- Ag2Pd5Te (space group I4mm), uniaxial strain ε = -2.4% along [001]: hybrid DFT (HSE06) electronic density of states near the Fermi level (within about 0.2 eV) 0.253 states/eV per atom, strain energy 2.810 meV per atom, longitudinal stress in uniaxial tension (+) or compression (−) -2.422 GPa